PBEsol ΔSCF on r2SCAN geometries predicts that the O–N complex (O_P–N_P) in 3C-gallium phosphide (charge -1, atom: O with 3 Ga at 1.93 to 2.02 Å, part of the defect) (remark: such values missed their lab check; one k-point can split like atoms by about 0.3 eV) has an O 1s XPS chemical shift vs. O on the P site (q = +1) of -0.99 eV.

r2SCAN with semicore states gives an O atom (bonded to 2 In and 1 Ga at 1.87 to 2.20 Å) in non-crystalline In–Ga–Zn oxide with [In]:[Ga]:[Zn] = 3:2:1 (defect-free, melt-quenched sample 7) (remark: such values missed their lab check; a learned potential made the glass) a C_Q (e²qQ/h) of ¹⁷O of 4.76 MHz.

PBEsol on r2SCAN geometries gives Al on Si's site in TiSi2 [Cmcm] (the lowest of the inequivalent sites) (remark: not checked against measurements) an Al impurity formation energy, referenced to bulk Al and bulk Si of 0.11 eV.

r2SCAN+rVV10 gives the reaction Ga-O + CH3OH → Ga-OCH3 + H-O of one molecule with one Ga-O bond in a-InGaZnO4 (for cleavage of one typical 2.01 Å bond between the Ga under attack (bound to 5 O) and the departing O (bound to 2 Ga and 2 Zn, at 89°, 106° and 126° to that bond)) (remark: a learned potential made the glass; the molecule falls apart with no barrier) a calculated cell bandgap at the Γ point after the reaction of 1.47 eV.

PBEsol predicts that wz-GaN:Zn,W with 6.25% Zn and 2.08% W as percentages of all cation sites (zero pressure, one Ga44Zn3WN48 SQS) (remark: the same calculation in HSE06 missed its lab check) has a calculated band gap Eg (counting any defect levels) of 1.35 eV.

r2SCAN+rVV10 gives the reaction In(NMe3)2* + 3 F* → In vacancy + InF3(NMe3)2(g) at a top In atom (originally bonded to 6 F) on InF3(01-12) (1.17 nm² cell) (remark: not checked against measurements; a state may be metastable) a ΔE_des of the etch product of 2.88 eV.

HSE06 gives an N vacancy with added H near the interface of Si3N4 on the polar faces of GaN (GaN(0001)/a-Si3N4, Ga face, interface 1, distance 1.5 Å into a-Si3N4) (remark: one site in one model; the passivant doesn't stay bonded at the defect; the defect moves or rebonds away from this site; this method missed its lab check) a +2/0 trap level above the GaN valence band edge of 1.58 eV.

r2SCAN predicts that an O atom (bonded to 2 In and 2 Zn; 3.94 Å from the defect) at interstitial H (charge +1; as a hydroxyl; nearest metals Zn at 2.3 Å, Zn at 2.4 Å, In at 2.5 Å, In at 2.7 Å and Zn at 2.9 Å) in non-crystalline In-Zn oxide of metal composition In:Zn = 1:5 (remark: such values missed their lab check; a learned potential made the glass) has a C_Q (e²qQ/h) of ¹⁷O of 2.34 MHz and an EFG tensor asymmetry of 0.14.